Simulation summary

Q: What does HSE give for an O vacancy with added Cl near the interface of amorphous ZrO2 on amorphous Al2O3 (0.1 Å into the amorphous Al2O3 from interface 1) (remark: one site in one model; this method missed its lab check)?
A: The isotropic hyperfine coupling constant A_iso of the 91Zr nucleus with the most spin density, charge state 0 is 19.6 MHz.